Calculated properties

| formula | space group | system | method | result |
|---|---|---|---|---|
| indium phosphide | - | +1.8% shear deformation between [001] and [110] | GFN1-xTB (tight binding) | frequency of the lowest Γ-point optical mode (negative values denote imaginary frequencies) 331.2 cm-1 |
| K$_4$InI$_3$Br$_2$ | C2/m | - | DFT-r2SCAN | frequency of the lowest Γ-point optical mode (negative values denote imaginary frequencies) 16.80 cm-1; mean clamped-ion dielectric constant 3.222; static refractive index n(0) averaged over directions 1.795 |
| GeSe | P3m1 | - | r²SCAN+rVV10 | frequency of the lowest Γ-point optical mode (negative values denote imaginary frequencies) 183.8 cm-1 |
| CdI2-type zirconium ditelluride | - | uniaxial [1$\bar{1}$00] strain of +4.5% | rVV10 | frequency of the lowest Γ-point optical mode (negative values denote imaginary frequencies) 94.51 cm-1 |